Simulation summary

rMS-RPBEl predicts that Sc3Pd2Sn4 (space group P-6) has a cell volume per atom of 21.4 Å³ per atom. PBEsol gives orthorhombic KNp₂Te₆ (space group Immm, orthorhombic) a cell volume per atom of 32.3 Å³ per atom. PET-OMat-S (machine-learned potential) gives orthorhombic W₅Ag₃ (space group Cmm2, orthorhombic) a cell volume per atom of 16.7 Å³ per atom. PBEsol gives triclinic ScBiS₃ (space group P-1, triclinic) a cell volume per atom of 24.1 Å³ per atom.